First-principles data

Pt$_{2}$Sc$_{2}$O$_{7}$ in Fd$\bar{3}$m, hole carriers
functional: HSE06 + SOC
thermopower S with 1e+18 carriers/cm³ at 600 K: 809 μV K⁻¹
thermopower S with 1e+19 carriers/cm³ at 600 K: 610 μV K⁻¹
thermopower S with 1e+20 carriers/cm³ at 600 K: 412 μV K⁻¹
thermopower S with 1e+21 carriers/cm³ at 600 K: 214 μV K⁻¹

Ag$_{2}$Sc$_{2}$ZrS$_{6}$ in P$\bar{3}$1m, hole carriers
functional: r²SCAN + SOC
remark: The undoped crystal's own electrons and holes change the coefficient by 10 μV/K or more up to 10¹⁸ per cm³ at 900 K, and the second set's often at heavier doping and lower temperature too. Those values hang on the gap, and on giving electrons and holes the same relaxation time. r2SCAN usually makes a gap too narrow. HSE06 gives these bands a gap of 1.69 eV
thermopower S with 1e+18 carriers/cm³ at 600 K: 694 μV K⁻¹
thermopower S with 1e+19 carriers/cm³ at 600 K: 496 μV K⁻¹
thermopower S with 1e+20 carriers/cm³ at 600 K: 298 μV K⁻¹
thermopower S with 1e+21 carriers/cm³ at 600 K: 108 μV K⁻¹

PtOF$_{2}$ in Pca2$_{1}$, conduction-band electrons
functional: HSE06 + SOC
thermopower S with 1e+18 carriers/cm³ at 600 K: -665 μV K⁻¹
thermopower S with 1e+19 carriers/cm³ at 600 K: -467 μV K⁻¹
thermopower S with 1e+20 carriers/cm³ at 600 K: -272 μV K⁻¹
thermopower S with 1e+21 carriers/cm³ at 600 K: -108 μV K⁻¹

BiMg$_{2}$AlO$_{6}$ in R3, hole carriers
functional: r²SCAN + SOC
thermopower S with 1e+18 carriers/cm³ at 600 K: 848 μV K⁻¹
thermopower S with 1e+19 carriers/cm³ at 600 K: 650 μV K⁻¹
thermopower S with 1e+20 carriers/cm³ at 600 K: 451 μV K⁻¹
thermopower S with 1e+21 carriers/cm³ at 600 K: 256 μV K⁻¹

PrRhGe3 in I4mm, holes
functional: hybrid DFT (HSE06)
thermopower S with 1e+18 carriers/cm³ at 600 K: 0 μV K⁻¹
thermopower S with 1e+19 carriers/cm³ at 600 K: 0 μV K⁻¹
thermopower S with 1e+20 carriers/cm³ at 600 K: 0 μV K⁻¹
thermopower S with 1e+21 carriers/cm³ at 600 K: 1 μV K⁻¹

Ag$_{2}$HgSiO$_{4}$ in Fmm2, conduction-band electrons
functional: r²SCAN + SOC
remark: The undoped crystal's own electrons and holes change the coefficient by 10 μV/K or more up to 10¹⁹ per cm³ at 300 K, up to 10¹⁹ at 600 K and up to 10²⁰ at 900 K, and the second set's often at heavier doping and lower temperature too. Those values hang on the gap, and on giving electrons and holes the same relaxation time. r2SCAN usually makes a gap too narrow. HSE06 gives these bands a gap of 1.09 eV
thermopower S with 1e+18 carriers/cm³ at 600 K: -85 μV K⁻¹
thermopower S with 1e+19 carriers/cm³ at 600 K: -91 μV K⁻¹
thermopower S with 1e+20 carriers/cm³ at 600 K: -87 μV K⁻¹

rhombohedral BaBiO$_{3}$, conduction-band electrons
functional: HSE06 + SOC
thermopower S with 1e+18 carriers/cm³ at 600 K: -482 μV K⁻¹
thermopower S with 1e+19 carriers/cm³ at 600 K: -313 μV K⁻¹
thermopower S with 1e+20 carriers/cm³ at 600 K: -138 μV K⁻¹

Rb$_{2}$(OH)Br in P2$_{1}$/m, hole carriers
functional: HSE06 + SOC
remark: The holes are so heavy that they may hop rather than move in bands, which the calculation assumes
thermopower S with 1e+18 carriers/cm³ at 600 K: 840 μV K⁻¹
thermopower S with 1e+19 carriers/cm³ at 600 K: 641 μV K⁻¹
thermopower S with 1e+20 carriers/cm³ at 600 K: 444 μV K⁻¹
thermopower S with 1e+21 carriers/cm³ at 600 K: 250 μV K⁻¹

double perovskite Ca$_{2}$ScTaO$_{6}$, hole carriers
functional: HSE06 + SOC
thermopower S with 1e+18 carriers/cm³ at 600 K: 817 μV K⁻¹
thermopower S with 1e+19 carriers/cm³ at 600 K: 619 μV K⁻¹
thermopower S with 1e+20 carriers/cm³ at 600 K: 422 μV K⁻¹
thermopower S with 1e+21 carriers/cm³ at 600 K: 240 μV K⁻¹

Na$_{2}$SrP$_{4}$O$_{12}$ in P4/nbm, conduction-band electrons
functional: r²SCAN + SOC
thermopower S with 1e+18 carriers/cm³ at 600 K: -496 μV K⁻¹
thermopower S with 1e+19 carriers/cm³ at 600 K: -301 μV K⁻¹
thermopower S with 1e+20 carriers/cm³ at 600 K: -127 μV K⁻¹

kieserite-type MgSeO$_{4}$·H$_{2}$O, hole carriers
functional: HSE06 + SOC
thermopower S with 1e+18 carriers/cm³ at 600 K: 768 μV K⁻¹
thermopower S with 1e+19 carriers/cm³ at 600 K: 570 μV K⁻¹
thermopower S with 1e+20 carriers/cm³ at 600 K: 373 μV K⁻¹
thermopower S with 1e+21 carriers/cm³ at 600 K: 191 μV K⁻¹

Ba$_{3}$Sc$_{2}$TeO$_{9}$ in P6$_{3}$mc, hole carriers
functional: r²SCAN + SOC
thermopower S with 1e+18 carriers/cm³ at 600 K: 769 μV K⁻¹
thermopower S with 1e+19 carriers/cm³ at 600 K: 571 μV K⁻¹
thermopower S with 1e+20 carriers/cm³ at 600 K: 376 μV K⁻¹
thermopower S with 1e+21 carriers/cm³ at 600 K: 203 μV K⁻¹